compound; theory; remark; result
stepped Rh(100) surface with a single Ag adatom at a close-packed step; r2SCAN+rVV10; "this method missed its lab check on barriers; the program warned about an electronic state; the slab's magnetism may be an artefact"; "activation energy for adatom hopping on the upper terrace 0.483 eV; hopping activation energy along the base of the step 0.313 eV; step-descent barrier by hopping, from the upper step edge 0.776 eV; ΔE_ES for the hopping mechanism, E_TS(descent) − E_TS(terrace) 0.346 eV"
stepped Ni(100) surface with a single Mn adatom at a close-packed step; r2SCAN+rVV10; this method missed its lab check on barriers; "activation energy for adatom hopping on the upper terrace 0.495 eV; hopping activation energy along the base of the step 0.365 eV; step-descent barrier by hopping, from the upper step edge 1.004 eV; ΔE_ES for the hopping mechanism, E_TS(descent) − E_TS(terrace) 0.726 eV; interlayer diffusion barrier by the exchange (push-out) mechanism, from the upper step edge 0.938 eV; Schwoebel barrier for exchange at the step edge (descent saddle less terrace saddle) 0.660 eV"